Computed values

Q: What does r²SCAN give for BaMg$_{5}$Si$_{3}$ [Cmcm, #63]?
A: The V$_{zz}$(Ba) is 4.62 ×10²¹ V/m², the η of the EFG at Ba is 0.70, the magnitude of the Ba quadrupole coupling constant is 26.3 MHz and the Ba NQR frequency ν$_{NQR}$ (highest line) is 14.2 MHz.

Q: What does r²SCAN+U give for NiCrO$_{4}$·H$_{2}$O [C2/c, #15]?
A: The electron effective mass at 2° from [101] is 3.4 m_0, the electron effective mass along b is 3.7 m_0 and the electron effective mass at 9° from [10$\bar{1}$] is 4.9 m_0.

Task: estimate the r²SCAN result for BaAl$_{3}$ [P6$_{3}$/mmc, #194].
Answer: bare Drude plasma energy 4.00 eV, lowest unscreened intraband plasma energy over electric-field directions 2.35 eV, position of the lowest plasmon resonance 10.83 eV, solar absorptivity of the opaque material 44 %, luminous transmittance T$_{lum}$ for a 10 nm thin film 27 % and spectral width of the indefinite-permittivity range 0.02 eV

Q: What does r²SCAN+U+rVV10 give for Cs$_{3}$Cu$_{2}$MnCl$_{9}$ [P$\bar{3}$m1, #164]?
A: The occupation n_5p per Cs atom is 6.0, the Cs 5p-band center vs. E$_{F}$ (occupied states) is -6.30 eV, the occupation n_3d per Cu atom is 9.5, the Cu 3d-band center vs. E$_{F}$ (occupied states) is -2.80 eV, the occupation n_3d per Mn atom is 5.1 and the Mn 3d-band center vs. E$_{F}$ (occupied states) is -3.53 eV.

Task: estimate the r²SCAN result for Ta3Nb2V [C2/m].
Answer: density of states at the Fermi level 1.13 per eV per atom

Task: estimate the r²SCAN result for Nb$_{3}$Mo$_{3}$SnSi [R3, #146].
Answer: average atomic basin volume of niobium from Bader analysis 14.8 Å^3, average atomic basin volume of molybdenum from Bader analysis 17.1 Å^3, average atomic basin volume of tin from Bader analysis 19.0 Å^3 and average atomic basin volume of silicon from Bader analysis 17.3 Å^3

Q: What does r²SCAN+rVV10 give for orthorhombic Rb4OIBr [Cmcm, No. 63]?
A: The occupation n_4p per Br atom is 5.7 and the centroid of the occupied Br 4p PDOS (E$_{VBM}$ = 0) is -3.98 eV.

Task: estimate the r²SCAN result for Cs$_{2}$PbI$_{4}$ [C2/m, #12].
Answer: band gap E$_{g}$ neglecting spin-orbit coupling (r2SCAN) 2.80 eV